Calculated properties

[r²SCAN molecular dynamics] initially clean GaAs(110) with 3.0 Cl atoms added per nm², recoil ejection of As from the surface, kick along the outward normal to the As atom, which has 2 As-Ga and 1 As-As bonds to the surface and lies 0.50 Å below the highest atom, 1.35 nm² cell at 0 K (remark: not checked against measurements): threshold recoil energy = 6.17 eV, ratio of the threshold recoil energy to the frozen-atom removal energy = 1.21
[r²SCAN molecular dynamics] Si0.5Ge0.5(100)-(2×1), with one H on each dimer atom, then modified (added O: 6.5 per nm²), recoil ejection of SiO from the surface, kick along the outward normal to the group SiO as a whole with ligands that it shared with its neighbours, which has 1 Si-Ge, 2 Si-O and 1 O-Si bonds to the surface and whose Si lies 2.45 Å below the highest atom, 1.22 nm² cell at 0 K (remark: not checked against measurements; the threshold for a recoil of one of its atoms alone could be quite different): threshold recoil energy = 17.3 eV, ratio of the threshold recoil energy to the frozen-atom removal energy = 1.39